Computed values

Task: estimate the r²SCAN+rVV10 result for Ta(NMe2)5 adsorbed on bare Ru(0001) (molecularly adsorbed at 0.99 per nm²) (remark: at best metastable, as a reacted form is lower in r2SCAN+rVV10).
Answer: net Bader charge on the adsorbate -0.25 e and work function change on adsorption -1.90 eV